{"compound": "La2Zr2O7 (lanthanum zirconium oxide)", "space_group": "Fd-3m", "system": "uniaxially strained by +4.5% along [001]", "method": "RPBE", "me* [mₑ]": 1.04}
{"compound": "intermetallic Cr3Pb", "space_group": "Pm-3n", "method": "DFT-LDA", "remark": "doubtful", "formation energy from the elements [eV/atom]": 0.6}
{"compound": "SiGe5N8", "space_group": "Pm", "method": "r2SCAN meta-GGA", "theoretical band gap [eV]": 3.0}
{"compound": "Cd4S2SeTe", "space_group": "Cm", "system": "uniaxially strained by +3% along [010]", "method": "Stillinger-Weber (force field)", "atomic volume [Å³ per atom]": 28}